First-principles data

* Ni<sub>2</sub>CaP<sub>2</sub> (space group I4/mmm): TASK (remark: not checked against measurements) Fermi surface area summed over both spins 24.9 Å⁻², mean Fermi velocity 5.65 ×10⁵ m/s, density of states at the Fermi level 0.396 states/(eV atom)
* Ni<sub>2</sub>CaSi (space group P6<sub>3</sub>/mmc): RPBE (remark: not checked against measurements) Fermi surface area summed over both spins 30.1 Å⁻², mean Fermi velocity 5.90 ×10⁵ m/s, density of states at the Fermi level 0.604 states/(eV atom)
* Au3Cd (space group Pm-3m): r2SCAN+SOC (remark: not checked against measurements) Fermi surface area summed over both spins 33.8 Å⁻², mean Fermi velocity 12.8 ×10⁵ m/s, density of states at the Fermi level 0.300 states/(eV atom)
* hexagonal NiSb: LAK (remark: not checked against measurements) Fermi surface area summed over both spins 29.0 Å⁻², mean Fermi velocity 8.83 ×10⁵ m/s, density of states at the Fermi level 0.377 states/(eV atom)
* Heusler GaNi<sub>2</sub>Sc: PBEsol (remark: not checked against measurements) Fermi surface area summed over both spins 35.4 Å⁻², mean Fermi velocity 5.04 ×10⁵ m/s, density of states at the Fermi level 0.588 states/(eV atom)
* Pt<sub>2</sub>LuSi<sub>2</sub> (space group I4/mmm): HSE06 (remark: not checked against measurements; the lattice has imaginary phonons at 295 K in one or more functionals) Fermi surface area summed over both spins 27.0 Å⁻², mean Fermi velocity 6.90 ×10⁵ m/s, density of states at the Fermi level 0.458 states/(eV atom)
* CaAl<sub>4</sub> (space group I4/mmm): TASK (remark: not checked against measurements) Fermi surface area summed over both spins 14.1 Å⁻², mean Fermi velocity 8.70 ×10⁵ m/s, density of states at the Fermi level 0.245 states/(eV atom)
* B19 RhMo: TASK (remark: not checked against measurements; the lattice has imaginary phonons at 295 K in one or more functionals) Fermi surface area summed over both spins 49.0 Å⁻², mean Fermi velocity 6.70 ×10⁵ m/s, density of states at the Fermi level 0.706 states/(eV atom)
* ZrCuGa (space group P63/mmc): PBEsol (remark: not checked against measurements; the lattice has imaginary phonons at 295 K in one or more functionals) Fermi surface area summed over both spins 30.2 Å⁻², mean Fermi velocity 4.04 ×10⁵ m/s, density of states at the Fermi level 0.885 states/(eV atom)
* hexagonal TaSi<sub>2</sub>: r2SCAN+SOC (remark: not checked against measurements) Fermi surface area summed over both spins 15.2 Å⁻², mean Fermi velocity 5.30 ×10⁵ m/s, density of states at the Fermi level 0.312 states/(eV atom)
* MgZn2-type Os<sub>2</sub>Lu: PBEsol (remark: not checked against measurements) Fermi surface area summed over both spins 30.0 Å⁻², mean Fermi velocity 3.51 ×10⁵ m/s, density of states at the Fermi level 1.01 states/(eV atom)
* face-centered cubic Li: r2SCAN (remark: not checked against measurements) Fermi surface area summed over both spins 31.8 Å⁻², mean Fermi velocity 9.34 ×10⁵ m/s, density of states at the Fermi level 0.471 states/(eV atom)
* L21 Zn<sub>2</sub>AuAg: HSE06 (remark: not checked against measurements) Fermi surface area summed over both spins 36.0 Å⁻², mean Fermi velocity 16.7 ×10⁵ m/s, density of states at the Fermi level 0.209 states/(eV atom)
* Rh: LAK (remark: not checked against measurements) Fermi surface area summed over both spins 95.4 Å⁻², mean Fermi velocity 7.03 ×10⁵ m/s, density of states at the Fermi level 1.23 states/(eV atom)
* CrB-type AlHf: HSE06 (remark: not checked against measurements) Fermi surface area summed over both spins 23.9 Å⁻², mean Fermi velocity 7.04 ×10⁵ m/s, density of states at the Fermi level 0.424 states/(eV atom)
* Pd3In (space group Pm-3m): TASK (remark: not checked against measurements) Fermi surface area summed over both spins 29.8 Å⁻², mean Fermi velocity 6.60 ×10⁵ m/s, density of states at the Fermi level 0.680 states/(eV atom)
* BiPd (space group P6<sub>3</sub>/mmc): r2SCAN+SOC (remark: not checked against measurements) Fermi surface area summed over both spins 24.5 Å⁻², mean Fermi velocity 9.04 ×10⁵ m/s, density of states at the Fermi level 0.436 states/(eV atom)
* Ir: TASK (remark: not checked against measurements) Fermi surface area summed over both spins 82.4 Å⁻², mean Fermi velocity 9.25 ×10⁵ m/s, density of states at the Fermi level 0.833 states/(eV atom)
* D022 HfAl<sub>3</sub> (space group I4/mmm), Strukturbericht D0_22: r2SCAN+SOC (remark: not checked against measurements) Fermi surface area summed over both spins 19.9 Å⁻², mean Fermi velocity 7.78 ×10⁵ m/s, density of states at the Fermi level 0.288 states/(eV atom)
* Ni<sub>3</sub>SrGe<sub>2</sub> (space group P6<sub>3</sub>/mmc): r2SCAN (remark: not checked against measurements) Fermi surface area summed over both spins 23.1 Å⁻², mean Fermi velocity 6.34 ×10⁵ m/s, density of states at the Fermi level 0.432 states/(eV atom)
* tetragonal ZrAl<sub>3</sub>, tetragonal D0₂₃ phase, Pearson symbol tI16: TASK (remark: not checked against measurements) Fermi surface area summed over both spins 15.6 Å⁻², mean Fermi velocity 8.23 ×10⁵ m/s, density of states at the Fermi level 0.220 states/(eV atom)
* Al<sub>3</sub>Zr<sub>4</sub> (space group P6/mmm): TASK (remark: not checked against measurements) Fermi surface area summed over both spins 16.9 Å⁻², mean Fermi velocity 5.99 ×10⁵ m/s, density of states at the Fermi level 0.390 states/(eV atom)
* GaAu<sub>2</sub>Mg (space group P6<sub>3</sub>/mmc): RPBE (remark: not checked against measurements) Fermi surface area summed over both spins 20.8 Å⁻², mean Fermi velocity 11.3 ×10⁵ m/s, density of states at the Fermi level 0.234 states/(eV atom)
* LiC6 (space group P6/mmm): RPBE (remark: not checked against measurements) Fermi surface area summed over both spins 23.8 Å⁻², mean Fermi velocity 8.06 ×10⁵ m/s, density of states at the Fermi level 0.184 states/(eV atom)